* InGaZnO4 with an amorphous structure, Zn atom (bonded to 5 O; 2.34 Å from the defect) at interstitial H (charge +1; as a hydroxyl; nearest metals Zn at 2.3 Å, Ga at 2.4 Å, Zn at 2.8 Å, In at 3.0 Å and Ga at 3.1 Å): HSE06 on r2SCAN geometries (remark: such values missed their lab check; a learned potential made the glass; the structure isn't a minimum in HSE06; includes a lasting rearrangement of the glass) ⁶⁷Zn quadrupolar coupling constant C_Q -12.1 MHz